Formula & Symmetry & Theory & net magnetization [μB/atom] \\
\hline
HgO$_2$ & C2/m & HSE06 & 0.0 \\